| Crystal | Symmetry | System | Functional | Remark | Result |
|---|---|---|---|---|---|
| GeSi₂N₄ | Pm | under 3 GPa | LDA | - | computed Eg 3.9 eV |
| GaSnSbSe₄ | - | 2D slab | PBE | doubtful | conduction band minimum below the vacuum level 4.6 eV |
| Cu₂Ir | P3̄m1 | -1.5% equibiaxial strain in (0001) | PBE | - | cell volume per atom 13 Å3/atom |
| GaAlAsSb | P3m1 | - | rSCAN | doubtful: it includes the strain energy of another functional's geometry | formation energy -0.4 eV atom⁻¹ |